| crystal | case | functional | remark | result |
|---|---|---|---|---|
| hydrogen at an interstitial site near the junction of orthorhombic-phase HfO2(100) and amorphous Al2O3 | 3.5 Å from interface 1 in a-Al2O3, bonded to 1 O for q = +1 and to 2 Al for q = -1 | HISS | one site in one model; a metastable level in HSE06; the same calculation in HSE06 missed its lab check | trap energy above the o-HfO2 valence band maximum, 0/-1 transition 3.08 eV |
| an O vacancy with added 2 F near the interface of orthorhombic HfO2(100) on amorphous SiO2 | 0.3 Å into the orthorhombic HfO2 from interface 1 | TASK | one site in one model; involves a charge at which the stack's own anions bond to each other; the same calculation in HSE06 missed its lab check | trap energy above the o-HfO2 valence band maximum, +2/0 transition 0.52 eV |